First-principles data

an isolated pair of neutral B and Se atoms, lowest electronic state found, relative to the separate atoms
functional: scalar-relativistic Hartree-Fock
remark: not checked against measurements
E_int at R = 1.4 Å: 0.372 eV
E_int at R = 1.5 Å: -1.732 eV

isolated Na⁰–V⁰ atom pair, state: lowest found, energy reference: free atoms
functional: scalar-relativistic LDA
remark: not checked against measurements
E_int at R = 1.6 Å: 3.825 eV
E_int at R = 1.8 Å: 1.666 eV
E_int at R = 2 Å: 0.369 eV
E_int at R = 2.2 Å: -0.418 eV
E_int at R = 2.4 Å: -0.845 eV
E_int at R = 2.6 Å: -1.050 eV

isolated F⁰–Mg⁰ atom pair, state: lowest found, energy reference: free atoms
functional: scalar-relativistic r²SCAN
remark: not checked against measurements
E_int at R = 0.1 Å: 8214.5 eV
E_int at R = 0.15 Å: 4260.9 eV
E_int at R = 0.2 Å: 2577.8 eV
E_int at R = 0.25 Å: 1675.8 eV
E_int at R = 0.3 Å: 1122.8 eV
E_int at R = 0.35 Å: 769.7 eV

isolated As⁰–Ta⁰ atom pair, state: lowest found, energy reference: free atoms
functional: scalar-relativistic CCSD(T)
remark: not checked against measurements; lacks spin-orbit coupling, which matters here
E_int at R = 1 Å: 185.3 eV
E_int at R = 1.1 Å: 117.6 eV
E_int at R = 1.2 Å: 74.88 eV
E_int at R = 1.3 Å: 48.08 eV
E_int at R = 1.4 Å: 30.61 eV
E_int at R = 1.5 Å: 18.89 eV

isolated Mo⁰–Re⁰ atom pair, state: lowest found, energy reference: free atoms
functional: scalar-relativistic CCSD(T)
remark: not checked against measurements
E_int at R = 0.9 Å: 371.9 eV
E_int at R = 1 Å: 220.3 eV

isolated Ge⁰–Re⁰ atom pair, state: lowest found, energy reference: free atoms
functional: scalar-relativistic CCSD(T)
remark: not checked against measurements
E_int at R = 0.9 Å: 288.6 eV

isolated He⁰–Zn⁰ atom pair, state: lowest found, energy reference: free atoms
functional: scalar-relativistic MP2
remark: not checked against measurements
E_int at R = 0.05 Å: 11769.2 eV
E_int at R = 0.07 Å: 7389.8 eV
E_int at R = 0.1 Å: 4340.8 eV
E_int at R = 0.125 Å: 3039.9 eV
E_int at R = 0.15 Å: 2227.6 eV
E_int at R = 0.2 Å: 1288.1 eV

isolated Cu⁰–W⁰ atom pair, state: lowest found, energy reference: free atoms
functional: scalar-relativistic PBE0
remark: not checked against measurements
E_int at R = 0.35 Å: 7591.4 eV
E_int at R = 0.4 Å: 5110.5 eV
E_int at R = 0.45 Å: 3565.8 eV
E_int at R = 0.5 Å: 2556.2 eV
E_int at R = 0.6 Å: 1363.4 eV
E_int at R = 0.7 Å: 737.1 eV

an isolated pair of neutral Na and Sb atoms, lowest electronic state found, relative to the separate atoms
functional: scalar-relativistic Hartree-Fock
remark: not checked against measurements
E_int at R = 1.1 Å: 65.22 eV
E_int at R = 1.2 Å: 43.38 eV
E_int at R = 1.3 Å: 29.82 eV
E_int at R = 1.4 Å: 21.18 eV
E_int at R = 1.5 Å: 15.50 eV
E_int at R = 1.6 Å: 11.47 eV

isolated Si⁰–Rh⁰ atom pair, state: lowest found, energy reference: free atoms
functional: scalar-relativistic r²SCAN
remark: not checked against measurements
E_int at R = 1.8 Å: -3.255 eV
E_int at R = 2 Å: -4.134 eV

isolated Ca⁰–Cs⁰ atom pair, state: lowest found, energy reference: free atoms
functional: scalar-relativistic PBE0
remark: not checked against measurements
E_int at R = 0.25 Å: 11135.7 eV
E_int at R = 0.3 Å: 7191.9 eV
E_int at R = 0.35 Å: 4860.6 eV
E_int at R = 0.4 Å: 3426.1 eV
E_int at R = 0.45 Å: 2499.7 eV
E_int at R = 0.5 Å: 1865.1 eV

isolated As⁰–Cs⁰ atom pair, state: lowest found, energy reference: free atoms
functional: scalar-relativistic LDA
remark: not checked against measurements
E_int at R = 0.7 Å: 874.5 eV
E_int at R = 0.8 Å: 529.9 eV
E_int at R = 0.9 Å: 329.5 eV
E_int at R = 1 Å: 213.3 eV
E_int at R = 1.1 Å: 142.5 eV
E_int at R = 1.2 Å: 96.66 eV